Task: estimate the PBEsol ΔSCF on r2SCAN+rVV10 geometries result for a surface Mo atom (bonded to O and 10 Mo, and to Cl of the adsorbate; 1.1 Å below the adsorbate-free surface's top heavy atom; one of 2 alike) beside reacted SiCl4 (split into Cl3Si (on O) and Cl (on Mo)) on 0.5 ML O(3-fold hollow)/Mo(110)-(2×1) (coverage 0.89 per nm²) (remark: its lab check passed, but had no case like this; other products may be lower).
Answer: Mo 3d5/2 core-level binding energy relative to E_F (calibrated against one experimental peak) 228.06 eV and Mo 3d5/2 chemical shift referenced to the substrate's own Mo 3d5/2 line 0.17 eV